Calculated properties

AgCrTe2 (space group Cm) was studied in r2SCAN meta-GGA (remark: not the ground state), where its mean distance between the chromium site and the 7 closest atoms equals 2.839 Å.